The (010) surface of Ag2TeS3 [Cmc21] (ending in Ag2S2 over S) was studied in r2SCAN+rVV10, where its energy of filled surface states above the top of the valence band equals 0.47 eV and its azimuthally averaged tensile surface stress equals -0.6 N/m.